formula, space group, theory, result, lab value
Al₄O₇V, Cmcm, HSE06, theoretical least direct gap 2.61 eV, -
Al₂CrIr₂NiTi₂, P4̄m2, r²SCAN, unscreened plasma energy of free electrons 2.68 eV; least unscreened plasma energy over polarisations 2.62 eV; lowest plasmon 19.51 eV; sunlight absorbed by an opaque piece 50 %; daylight through a 10 nm film 21 %; width of hyperbolic range 0.00 eV, -
kesterite copper zinc tin selenide, I4̄, HSE06, theoretical least direct gap 0.78 eV; theoretical band gap with spin-orbit coupling 0.70 eV; theoretical least direct gap with spin-orbit coupling 0.70 eV, band gap 1.0 eV (direct)
LaNi2Ga2, I4/mmm, r²SCAN, interband ε2 (3 eV) 8.6; interband ε2 (5 eV) 7.1, -